formula	case	theory	remark	bond distance R(F–N) [angstrom]	z coordinate relative to the highest non-hydrogen atom of the slab without adsorbate [angstrom]
bare monoclinic-phase ZrO$_2$ ($\bar{1}$11) substrate	F atom (bonded to N; one of 3 alike) of intact adsorbed NF3, coverage 0.75 per nm²	r2SCAN+rVV10	at best metastable, as a reacted form is lower	1.38	1.7